Calculated properties

crystal & symmetry & functional & softest optical mode frequency at q = 0 (negative if unstable) [1/cm] \\
\hline
tetragonal MoPt$_{5}$Cu$_{4}$ & P4/mmm & DFT-PBEsol & 44.10 \\